Simulation summary

At the r2SCANh level, Cs2MgH4 in I4/mmm, no. 139 shows a theoretical widest gap in the density of states around E_F of 4.127 eV and a theoretical HOMO-LUMO energy gap ΔE_HL of 4.127 eV. According to PBEsol, the neutral V_Zn defect in ordered Mg0.5Zn0.5S in I-42d, no. 122 (32-atom host supercell) (remark: doubtful: the moment doesn't fit the electron count, so bands are partly filled on this k-mesh) has a theoretical widest gap in the density of states around E_F of 2.510 eV and a theoretical HOMO-LUMO energy gap ΔE_HL of 0.000 eV.